Calculated properties

revPBE gives zincblende boron arsenide a hole effective mass (harmonic mean over directions) of 0.236 m0. r2SCAN meta-GGA gives rutile-type silica (under an applied pressure of 2 GPa) a hole effective mass (harmonic mean over directions) of 1.229 m0. GGA-PBE gives dolomite (C2CaMgO6) (-3% biaxial strain parallel to (0001)) (remark: doubtful) a hole effective mass (harmonic mean over directions) of 3.496 m0. GGA-PBEsol predicts that Co3LiNa2O6 (C2/m, no. 12) (remark: doubtful) has a hole effective mass (harmonic mean over directions) of 4.290 m0. r2SCAN meta-GGA predicts that ceria (CeO2) (Fm-3m) (+1.5% biaxial strain in the (001) plane) has a hole effective mass (harmonic mean over directions) of 1.445 m0, a ΔE vs. the undeformed cell of 6.700 meV atom⁻¹ and a mean in-plane normal stress in the tension-positive convention of 5.852 GPa. PBE+D3(BJ) predicts that cubic perovskite potassium magnesium hydride (-1.5% strain applied along the [111] axis) has a hole effective mass (harmonic mean over directions) of 0.683 m0, a ΔE vs. the undeformed cell of 0.887 meV atom⁻¹ and an axial stress under uniaxial loading (tensile positive) of -1.413 GPa. r2SCAN meta-GGA predicts that lithium selenide (Fm-3m, no. 225) (using the Li2S cell parameters) has a hole effective mass (harmonic mean over directions) of 0.560 m0. GGA-PBEsol gives AlP2Sc (P3m1, no. 156) a hole effective mass (harmonic mean over directions) of 2.238 m0, a modulus of rigidity (Hill average) of 14.91 GPa, a modulus of elasticity (Hill average) of 41.88 GPa, a C11 of 101.6 GPa and a C12 of 55.38 GPa. GGA-PBEsol gives zinc oxide a hole effective mass (harmonic mean over directions) of 0.391 m0, a modulus of rigidity (Hill average) of 40.71 GPa, a modulus of elasticity (Hill average) of 111.7 GPa, a C11 of 204.7 GPa and a C12 of 124.4 GPa. Measurements on it find a hole mass of 0.59 m_e (wurtzite), a shear modulus of 46 GPa (wurtzite, Voigt average from measured single-crystal stiffnesses), a Young's modulus of 123 GPa, a C11 of 209.7 GPa (single crystal) and a C12 of 121.1 GPa (single crystal). DFT-LDA predicts that zinc silicon nitride (R-3m, no. 166) (+1.6% biaxial strain parallel to (0001)) (remark: doubtful) has a hole effective mass (harmonic mean over directions) of 0.672 m0. SCAN gives ordered CaTe0.75S0.25 (Pm-3m, no. 221) a hole effective mass (harmonic mean over directions) of 0.367 m0 and a mixing energy relative to CaS and CaTe in the Fm-3m structure of 83.94 meV atom⁻¹. r²SCAN+rVV10 gives 2H-tin disulfide (+1.5% biaxial strain parallel to (0001)) a hole effective mass (harmonic mean over directions) of 0.550 m0, a ΔE vs. the undeformed cell of 5.098 meV atom⁻¹ and a mean in-plane normal stress in the tension-positive convention of 2.321 GPa.